DFT results

Mo3V [Fm-3m, No. 225] was studied in DFT (r2SCAN), where its interband ε2 at 3 eV equals 23 and its interband ε2 at 5 eV equals 16.